Computed values

At the GGA-PBEsol level, Ni<sub>3</sub>PdPt<sub>2</sub>Si<sub>2</sub> (Pm) shows a density of 12.14 g/cm^3, a nearest-neighbor distance averaged over all atoms of 2.378 Å, an a of 5.164 Å, a lattice constant b of 3.658 Å, a unit-cell parameter c of 5.349 Å and a β angle of the conventional unit cell of 99.29 degrees.
At the LDA level, InLiO (P4/mmm) shows a density of 6.019 g/cm^3, a nearest-neighbor distance averaged over all atoms of 2.119 Å, an a of 2.931 Å, a unit-cell parameter c of 4.424 Å and an average Li-site bond length (2 nearest neighbors) of 2.073 Å.
At the GGA-PBEsol level, AgGaOSe (Pm) shows a density of 6.186 g/cm^3, a nearest-neighbor distance averaged over all atoms of 2.130 Å, an a of 4.375 Å, a lattice constant b of 3.488 Å, a unit-cell parameter c of 9.631 Å and a β angle of the conventional unit cell of 95.39 degrees.
According to GGA-PBEsol, NbO<sub>6</sub>Pb<sub>2</sub>Zr (P4/mmm) has a density of 8.416 g/cm^3, a nearest-neighbor distance averaged over all atoms of 2.191 Å, an a of 5.785 Å, a unit-cell parameter c of 4.094 Å and an average Nb-site bond length (6 nearest neighbors) of 2.013 Å.
According to r²SCAN, GeHfO<sub>8</sub>Zr<sub>2</sub> (Cm) has a density of 5.855 g/cm^3, a nearest-neighbor distance averaged over all atoms of 1.975 Å, an a of 11.10 Å, a lattice constant b of 3.937 Å, a unit-cell parameter c of 7.796 Å and a β angle of the conventional unit cell of 110.8 degrees.
At the GGA-PBE level, Fe<sub>2</sub>Ge<sub>2</sub>La (I4/mmm) shows a density of 7.559 g/cm^3, a nearest-neighbor distance averaged over all atoms of 2.530 Å, an a of 4.141 Å, a unit-cell parameter c of 10.14 Å and an average Fe-site bond length (4 nearest neighbors) of 2.348 Å. When it is measured, a = 4.11, c = 10.581 Å (CeAl2Ga2 type).
At the PBE+D3(BJ) level, TiPtS4 (P2/m) shows a density of 5.636 g/cm^3, a nearest-neighbor distance averaged over all atoms of 2.408 Å, an a of 5.444 Å, a lattice constant b of 3.481 Å, a unit-cell parameter c of 5.773 Å and a β angle of the conventional unit cell of 91.79 degrees.
At the GGA-PBEsol level, CoPt2Cu (R-3m) shows a density of 16.09 g/cm^3, a nearest-neighbor distance averaged over all atoms of 2.613 Å, an a of 2.685 Å, a unit-cell parameter c of 25.42 Å and an average Cu-site bond length (12 nearest neighbors) of 2.667 Å.
According to GGA-PBEsol, NiPd<sub>2</sub>Si<sub>6</sub> (I4/mmm) has a density of 5.455 g/cm^3, a nearest-neighbor distance averaged over all atoms of 2.414 Å, an a of 3.877 Å, a unit-cell parameter c of 17.82 Å and an average Pd-site bond length (8 nearest neighbors) of 2.488 Å.
According to r²SCAN, HgY (Pm-3m) ((001) in-plane biaxial strain of -2%) has a density of 9.578 g/cm^3, a nearest-neighbor distance averaged over all atoms of 3.196 Å, a shortest Y–neighbor distance in the first coordination shell of 3.196 Å, a longest Y–X distance (X = first-shell neighbor) of 3.196 Å and a strain along the (001) plane normal of 2.636 %.
According to GGA-PBEsol, Al<sub>2</sub>Au<sub>3</sub>GaSe<sub>6</sub> (Cm) has a density of 6.604 g/cm^3, a nearest-neighbor distance averaged over all atoms of 2.439 Å, an a of 7.266 Å, a lattice constant b of 12.63 Å, a unit-cell parameter c of 6.960 Å and a β angle of the conventional unit cell of 110.7 degrees.
At the LDA level, ordered Ga<sub>0.75</sub>In<sub>0.25</sub>N (Pm-3m) shows a density of 7.806 g/cm^3, a nearest-neighbor distance averaged over all atoms of 2.162 Å, an a of 4.324 Å and an average Ga-site bond length (6 nearest neighbors) of 2.162 Å.
According to GGA-PBE, double perovskite Ba<sub>2</sub>CaIrO<sub>6</sub> (+1.6% [001] uniaxial strain) (remark: not the ground state) has a density of 6.580 g/cm^3, a nearest-neighbor distance averaged over all atoms of 2.188 Å, a shortest Ca–neighbor distance in the first coordination shell of 2.266 Å, a longest Ca–X distance (X = first-shell neighbor) of 2.327 Å and a strain averaged over the two transverse directions of -0.338 %.
According to GGA-PBEsol, AsAu<sub>4</sub>F (P-43m) has a density of 10.40 g/cm^3, a nearest-neighbor distance averaged over all atoms of 2.215 Å, an a of 5.203 Å and an average As-site bond length (4 nearest neighbors) of 2.310 Å.
At the GGA-PBE level, Co<sub>3</sub>Mn<sub>5</sub>Pt<sub>2</sub> (P4/mmm) shows a density of 10.77 g/cm^3, a nearest-neighbor distance averaged over all atoms of 2.546 Å, an a of 2.864 Å, a unit-cell parameter c of 15.81 Å and a mean first-shell distance ⟨R⟩ for the Mn site of 2.650 Å.
According to GGA-PBEsol, CoCuGaNi (F-43m) has a density of 9.247 g/cm^3, a nearest-neighbor distance averaged over all atoms of 2.446 Å, an a of 5.649 Å and an average Ga-site bond length (8 nearest neighbors) of 2.446 Å.
According to GGA-PBE, skutterudite NiSb<sub>3</sub> ((110) in-plane biaxial strain of -0.5%) has a density of 7.144 g/cm^3, a nearest-neighbor distance averaged over all atoms of 2.583 Å, a shortest Ni–neighbor distance in the first coordination shell of 2.580 Å, a longest Ni–X distance (X = first-shell neighbor) of 2.592 Å and a strain along the (110) plane normal of 0.444 %.
At the GGA-PBE level, AlInO<sub>3</sub> (C2/m) shows a density of 5.592 g/cm^3, a nearest-neighbor distance averaged over all atoms of 1.945 Å, an a of 11.31 Å, a lattice constant b of 3.092 Å, a unit-cell parameter c of 6.662 Å and a β angle of the conventional unit cell of 104.7 degrees.
At the r²SCAN level, CaZrO3 (P4mm) shows a density of 4.194 g/cm^3, a nearest-neighbor distance averaged over all atoms of 2.099 Å, an a of 4.054 Å, a unit-cell parameter c of 4.319 Å and an average Ca-site bond length (4 nearest neighbors) of 2.426 Å. As measured, CaZrO3 (perovskite type, Pnma) has a density of 4.621 g/cm³ (X-ray cell volume).
At the GGA-PBE level, AsAu<sub>3</sub>ClCs (P3m1) shows a density of 6.935 g/cm^3, a nearest-neighbor distance averaged over all atoms of 2.664 Å, an a of 6.114 Å, a unit-cell parameter c of 6.169 Å and an average As-site bond length (3 nearest neighbors) of 2.415 Å.
At the GGA-PBEsol level, AlW (Imma) shows a density of 11.54 g/cm^3, a nearest-neighbor distance averaged over all atoms of 2.658 Å, an a of 3.394 Å, a lattice constant b of 4.287 Å, a unit-cell parameter c of 8.337 Å and an average W-site bond length (12 nearest neighbors) of 2.804 Å.
According to GGA-PBE, B2 MnNi (Pm-3m) has a density of 7.580 g/cm^3, a nearest-neighbor distance averaged over all atoms of 2.529 Å, an a of 2.920 Å and an average Mn-site bond length (8 nearest neighbors) of 2.529 Å. In the lab, MnNi (Pm-3m) shows a = 2.97 Å (β, cubic, powder, precipitate isolated from aged Fe-Ni-Mn martensite, X-ray diffraction).
At the PBE+D3(BJ) level, CdS (cadmium sulfide) (P-6m2) shows a density of 5.866 g/cm^3, a nearest-neighbor distance averaged over all atoms of 2.743 Å, an a of 3.720 Å, a unit-cell parameter c of 3.413 Å and a shortest interatomic distance involving Cd of 2.743 Å. When CdS (greenockite, P63mc) is measured, the density is 4.9 g/cm³ (298 K).
At the GGA-PBEsol level, Mg2Lu (P63/mmc) shows a density of 5.018 g/cm^3, a nearest-neighbor distance averaged over all atoms of 3.219 Å, an a of 3.264 Å, a unit-cell parameter c of 16.04 Å and an average Lu-site bond length (12 nearest neighbors) of 3.286 Å.
According to GGA-PBE, ordered Mg<sub>0.2</sub>Cd<sub>0.8</sub>O (R3m) has a density of 5.717 g/cm^3, a nearest-neighbor distance averaged over all atoms of 2.155 Å, an a of 3.549 Å, a unit-cell parameter c of 44.25 Å and an average Cd-site bond length (4 nearest neighbors) of 2.217 Å.
At the GGA-PBE level, ordered InAs<sub>0.4</sub>Sb<sub>0.6</sub> (R3m) shows a density of 5.366 g/cm^3, a nearest-neighbor distance averaged over all atoms of 2.765 Å, an a of 4.572 Å, a unit-cell parameter c of 55.85 Å and an average In-site bond length (4 nearest neighbors) of 2.799 Å.
According to GGA-PBE, Al<sub>4</sub>GaIn<sub>2</sub>N<sub>7</sub> (Imm2) has a density of 4.921 g/cm^3, a nearest-neighbor distance averaged over all atoms of 1.946 Å, an a of 3.240 Å, a lattice constant b of 22.93 Å, a unit-cell parameter c of 4.591 Å and an average N-site bond length (4 nearest neighbors) of 1.998 Å.
According to GGA-PBEsol, ordered Sn<sub>0.25</sub>Si<sub>0.75</sub>O<sub>2</sub> (C2/m) has a density of 5.148 g/cm^3, a nearest-neighbor distance averaged over all atoms of 1.812 Å, an a of 8.600 Å, a lattice constant b of 5.687 Å, a unit-cell parameter c of 4.367 Å and a β angle of the conventional unit cell of 91.54 degrees.
According to r²SCAN, HfO<sub>6</sub>Pb<sub>2</sub>Zr (Fm-3m) has a density of 9.090 g/cm^3, a nearest-neighbor distance averaged over all atoms of 2.240 Å, an a of 8.292 Å and an average Pb-site bond length (12 nearest neighbors) of 2.932 Å.
At the r²SCAN level, Ag<sub>2</sub>AlCu (Pmm2) shows a density of 8.376 g/cm^3, a nearest-neighbor distance averaged over all atoms of 2.712 Å, an a of 4.459 Å, a lattice constant b of 5.549 Å, a unit-cell parameter c of 4.908 Å and an average Al-site bond length (12 nearest neighbors) of 2.774 Å.
According to GGA-PBEsol, Pb<sub>2</sub>S<sub>4</sub>SeZn<sub>3</sub> (R3m) has a density of 5.519 g/cm^3, a nearest-neighbor distance averaged over all atoms of 2.474 Å, an a of 3.920 Å, a unit-cell parameter c of 55.48 Å and an average Pb-site bond length (4 nearest neighbors) of 2.808 Å.
At the r²SCAN level, Hf<sub>2</sub>O<sub>6</sub>Sn (P-3m1) shows a density of 9.826 g/cm^3, a nearest-neighbor distance averaged over all atoms of 2.176 Å, an a of 3.540 Å, a unit-cell parameter c of 8.904 Å and an average Sn-site bond length (8 nearest neighbors) of 2.196 Å.